DFT results

formula & symmetry & case & theory & remark & result \\
\hline
Sn2SiS2Se4 & P3m1, No. 156 & at 1 gigapascals & rVV10 & - & lowest optical-branch frequency at the BZ center (negative for an imaginary mode) 23.37 cm⁻¹ \\
Ti3Mo2 & R-3m, No. 166 & - & HSE06 & without LO-TO splitting & highest optical phonon frequency at Γ 260 cm⁻¹ \\
2H-tungsten(IV) selenide & - & +4.5% biaxial strain parallel to (0001), zero out-of-plane strain & r2SCAN+rVV10 & - & E(ε) − E(0) 58.77 meV atom⁻¹; mean in-plane stress σ∥ (positive = tensile) 9.285 GPa \\
YZrP2 & R-3m & - & LDA & - & DOS within ~0.2 eV of EF 0.382 states/eV per atom; ⟨vF⟩ 6.287 10⁵ m/s \\
In3V2NiSe6 & P-62m, No. 189 & - & HSE06 & doubtful: the cell and its end members may not have kept one structure & mixing enthalpy with respect to P-6m2 InVSe2 and P-6m2 InNiSe2 -62.00 meV atom⁻¹ \\
Ba2Ge & Fm-3m, No. 225 & - & PBEsol & - & polycrystalline longitudinal sound velocity 2.761 km/s; polycrystalline shear wave velocity 1.466 km/s; θD from elastic constants 142.1 K \\
Sr2SnO2SeS & Cm, No. 8 & - & SevenNet-l3i5 (machine-learned potential) & - & bulk modulus B 47 GPa \\
SrLaPTe & R3m, No. 160 & - & PBEsol & doubtful & orientationally averaged electronic relative permittivity εr,∞ 9.616; isotropically averaged refractive index n(λ → ∞) 3.101 \\
ordered FrRb2I2.5Br0.5 & C2/m, No. 12 & - & r2SCAN & - & low-frequency dielectric constant 5.1 \\
Zr4Te3Se & C2 & - & HSE06 & - & bulk modulus B 112 GPa \\
ordered Rb0.5K0.5Sr0.75Ca0.25Bi & Fmm2, No. 42 & - & PBEsol & doubtful & hole effective mass mh* harmonically averaged over directions 0.962 m_0 \\
Pb7Sn3 & C2/m, No. 12 & - & LDA & - & DOS within ~0.2 eV of EF 0.487 states/eV per atom \\